Computed values

2H-MoS2 in P63/mmc, F on S's site by HSE06 hybrid DFT → d_NN(F–Mo) at q = 0 2.14 Å, off-centre displacement of the F atom at charge 0 0.35 Å, d_NN(F–Mo) at q = -1 2.13 Å, off-centre displacement of the F atom at charge -1 0.48 Å